monoclinic Cu2ZnSnSeTe3 [Cm], (010) surface, 8.5 Å thick by LDA (remark: doubtful: it includes the strain energy of another functional's geometry) → surface energy γ 0.58 J/m2
SnTaNbO6 [Cm], (010) surface, 3.8 Å film by r2SCAN → surface energy γ 0.48 J/m2
triclinic CuNb2O6 [P-1], (100) surface, 3.6 Å thick by HSE06 (remark: not the ground state) → surface energy γ 0.57 J/m2
hexagonal LaIrGe [P6_3/mmc], (11-20) surface, 8.5 Å thick by mBEEF (remark: doubtful: it includes the strain energy of another functional's geometry) → surface energy γ 1.21 J/m2
YPd2Sb [P63/mmc], (11-20) surface, 11.3 Å film by PBEsol → surface energy γ 1.26 J/m2
NiBi2 [Pa-3], (110) surface, 9.2 Å film by LDA (remark: doubtful: it includes the strain energy of another functional's geometry) → surface energy γ 0.71 J/m2
orthorhombic NiAl2 [Immm], (100) surface, 4.7 Å thick by PBEsol → surface energy γ 1.74 J/m2
monoclinic Ge3SSeTe [Cm], (010) surface, 4.0 Å thick by LDA (remark: doubtful: it includes the strain energy of another functional's geometry) → surface energy γ 0.36 J/m2